First-principles data

| Crystal | Symmetry | Theory | Mean imaginary part of the interband dielectric function from 800 to 2500 nm |
|---|---|---|---|
| Sc4GeAsSe2 | P2/m | r²SCAN | 4.7 |
| TbCoSi₂ | Cmcm | r²SCAN | 24 |